Simulation summary

r2SCAN molecular dynamics run on Si2N2O, O knock-on, sinoite-type, a > b > c, coordinated by 2 Si, 200-atom cell, T = 0 K, initial velocity along [-0.15 1 0.99], 64° from a bond vector toward a neighbor, aimed to miss the O atom 3.3 Å ahead by 0.7 Å (remark: this method missed its lab check in oxides) finished: displacement threshold energy Ed for creating a stable defect of any kind = 15.0 eV, displacement threshold energy Ed for creating a Frenkel pair of any atom = 15.0 eV
r2SCAN+rVV10 run on bare GaAs(110), surface Ga atom (bonded to 3 As, and to O of the adsorbate; 0.5 Å below the adsorbate-free surface's top heavy atom) beside intact adsorbed H2O, coverage 0.74 per nm² finished: minimum bond distance r_min(Ga–As) = 2.43 Å, maximum bond distance r_max(Ga–As) = 2.45 Å, Ga–O bond length to the adsorbate = 2.13 Å
LAK on r2SCAN geometries run on amorphous In-Zn mixed oxide with a molar In-to-Zn ratio of 5:1, H atom (neighbours In at 1.89 Å (which has 5 O), In at 1.98 Å (5 O), In at 2.00 Å (5 O); nearest O at 2.39 and 2.39 Å) at an O vacancy with one H 4.1 Å away (charge +1; as H on metal; the missing O was bonded to 4 In; the metals nearest to the vacant site are In at 2.2 Å, In at 2.3 Å, In at 2.5 Å, In at 2.7 Å and Zn at 2.9 Å) (remark: such values missed their lab check, which had only other elements; a learned potential made the glass) finished: C_Q (e²qQ/h) of ²H = -0.045 MHz, quadrupolar asymmetry parameter ηQ = 0.41
transition-state theory on rev-vdW-DF2 run on a single Co adatom on diamond(111), with one H on each top C atom (remark: the same calculation in r2SCAN+rVV10 missed its lab check on barriers; it may desorb before it hops; it has partly or wholly broken a bond of the surface; the prefactor is assumed, and may be tenfold off) finished: surface-diffusion hop rate per path, lowest-barrier direction, 25 °C = 1.2e-06 s⁻¹, surface-diffusion hop rate per path, lowest-barrier direction, 100 °C = 0.0084 s⁻¹, surface-diffusion hop rate per path, lowest-barrier direction, 250 °C = 230 s⁻¹, surface-diffusion hop rate per path, lowest-barrier direction, 400 °C = 71000 s⁻¹
RPBE run on diffusion of the substitutional Cl–Al-vacancy pair along the Σ3 (111)[1-10] STGB of CsCl-type RhAl (remark: not checked against measurements) finished: migration activation energy Ea,m parallel to [1-10] = 1.67 eV, migration activation energy Ea,m parallel to [11-2] = 1.67 eV, minimum migration barrier over directions, relative to the bulk value = -0.32 eV, migration barrier in the easiest direction minus the bulk's, plus the segregation energy = -1.95 eV
HSE06 run on ordered Hf0.5Zr0.5O2 (No. 7), rhodium substituting for hafnium, polar orthorhombic phase, Hf and Zr in alternate (001) planes, charge +1, spin 1, about C1 symmetry, nucleus: Zr with 7 O at 2.03 to 2.33 Å, 3.4 Å from the atom with the most spin (remark: hardly checked against measurements for such a metal; the isotropic part is numerically unsure by about 3 MHz; the isotropic part lacks core polarization) finished: A(⁹¹Zr) principal value (smallest in magnitude) = -4.51 MHz, ⁹¹Zr hyperfine interaction tensor eigenvalue of second-largest magnitude = -4.69 MHz, ⁹¹Zr hyperfine interaction tensor eigenvalue of greatest magnitude = -6.59 MHz
HSE06 on r2SCAN geometries run on amorphous multicomponent oxide with In, Ga and Zn cations in a mole ratio of 2:3:1, Ga atom (bonded to 4 O; 3.96 Å from the defect) at an O vacancy holding one H (charge +1; as H on metal; the missing O was bonded to 1 In, 2 Ga and 1 Zn; nearest metals Ga at 1.8 Å, Zn at 2.2 Å, In at 2.4 Å, Ga at 3.1 Å and Zn at 3.5 Å) (remark: such values missed their lab check; a learned potential made the glass; includes a lasting rearrangement of the glass; the sign means little, as η is near 1) finished: ⁷¹Ga quadrupole coupling constant (C_Q) = 20.7 MHz
LDA on r2SCAN+rVV10 geometries run on zero-bias MIM junction of FE Hf0.5Zr0.5O2(001) (Pca2_1) with W(110) on both sides, 8 cation planes thick, ordered alloy, bcc W strained to fit the film, abrupt single-domain model, polarization counted from cubic fluorite, with Ru in place of the metal of the electrode's first plane at its top interface, at the top electrode (remark: the same calculation in r2SCAN+rVV10 missed its lab check; an electrode reconstructed; includes any change in the interface's bonding) finished: change in electron barrier height on polarisation reversal (pointing away from the electrode minus towards it) = -0.49 eV